thermal ALD of NiSi on Ni/Si-terminated NiSi(010) (axes b < a < c) from Ni(EtCp)2, then SiH2Cl2, doses: 10 Pa for 2 s then 100 Pa for 10 s, with 5 s purges; a mean-field microkinetic model on rev-vdW-DF2 (worse than guessing on published processes) (remark: this model missed its lab check; growth from the precursor alone may be false; the model has no sink for the precursor's carbon, so any that stays limits growth; some by-products' volatility is assumed; self-limited growth, off the film's composition, with solid C favoured); net Ni growth per cycle (400 °C): 0.16 atoms/nm²; net Si growth per cycle (400 °C): 0.33 atoms/nm²
thermal ALD of Ni on Ni(111) from Ni(acac)2, then HI, then H2, doses: 10 Pa for 2 s then 100 Pa for 10 s then 100 Pa for 10 s, with 5 s purges, acac: acetylacetonate; a mean-field microkinetic model on r2SCAN+rVV10//rev-vdW-DF2 (worse than guessing on published processes) (remark: this model missed its lab check; the model has no sink for the precursor's carbon, so any that stays limits growth; self-limited growth); net Ni growth per cycle (200 °C): 0.44 atoms/nm²; net Ni growth per cycle (300 °C): 1.6 atoms/nm²
thermal ALD of Ni2Si on Ni-terminated δ-Ni2Si(100) (axes b < a < c) from Ni(EtCp)2, then SiH2Cl2, doses: 10 Pa for 2 s then 100 Pa for 10 s, with 5 s purges; a mean-field microkinetic model on optB88-vdW//rev-vdW-DF2 (worse than guessing on published processes) (remark: this model missed its lab check; growth from the precursor alone may be false; the model has no sink for the precursor's carbon, so any that stays limits growth; some by-products' volatility is assumed; unlimited, CVD-like growth from an endless supply of gas, off the film's composition, with solid C favoured; not yet steady); net Ni growth per cycle (300 °C): 2.5 atoms/nm²; net Si growth per cycle (300 °C): 4.4 atoms/nm²
thermal ALD of NiSi2 from bis(ethylcyclopentadienyl)nickel with subsequent SiH3CH3 doses, on the (111) face of NiSi2 terminated by Si, doses: 10 Pa for 2 s then 100 Pa for 10 s, with 5 s purges; a mean-field microkinetic model on optB88-vdW//rev-vdW-DF2 (worse than guessing on published processes) (remark: this model missed its lab check; growth from the precursor alone may be false; the model has no sink for the precursor's carbon, so any that stays limits growth; saturation is unsure, as dense layers rebuild the surface; unlimited, CVD-like growth from an endless supply of gas, off the film's composition, with solid C favoured); net Ni growth per cycle (400 °C): 940 atoms/nm²; net Si growth per cycle (400 °C): 14 atoms/nm²